Calculated properties

## nitrided SiO₂ film on the polar 4H-SiC surfaces, C atom (bonded to 3 Si at 1.85 to 1.86 Å; 1.9 Å from the defect's centre; 3.6 Å into the 4H-SiC from the interface at the C face (000-1) of 4H-SiC) at interstitial H (charge 0; spin moment 1 μB; 2.1 Å into the 4H-SiC from the interface at the C face (000-1) of 4H-SiC) in a stack
HSE06 results
remark: one small model of the interface
ground-state IAO charge of C: -0.87 e